Formula & Case & Functional & Remark & Total electron ionization cross section at 70 eV [Å²] & Total electron ionization cross section at 100 eV [Å²] & Total electron ionization cross section at 200 eV [Å²] & Total electron ionization cross section at 500 eV [Å²] & Total electron ionization cross section at 1000 eV [Å²] \\
\hline
gaseous VOCl & name: chlorooxovanadium & binary-encounter-Bethe (BEB) theory on Hartree-Fock orbitals with an ωB97M-V threshold & not checked against measurements; Hartree-Fock's electronic state may differ from DFT's & 7.69 & 7.66 & 6.37 & 3.91 & 2.41 \\
gaseous TeS & name: tellurium monosulfide & binary-encounter-Bethe (BEB) theory on Hartree-Fock orbitals with an ωB97M-V threshold & not checked against measurements & 8.93 & 8.11 & 5.83 & 3.17 & 1.86 \\